Simulation summary

PBEsol ΔSCF on r²SCAN+rVV10 geometries predicts that a surface Ga atom (bonded to 3 O, and to O of the adsorbate; 0.1 Å below the adsorbate-free surface's top heavy atom; Ga-O 1.76 to 1.87 Å, Ga-adsorbate O 1.94 Å) beside reacted HCOOH (split into CHO2 (on Ga) and H (on O)) on bare β-Ga₂O₃ (010) surface (coverage 0.73 per nm²) (remark: its lab check passed, but had no case like this; the surface is metastable, as it has a lower form; other products may be lower) has a Ga 2p3/2 core-level shift with respect to the substrate line of -0.01 eV.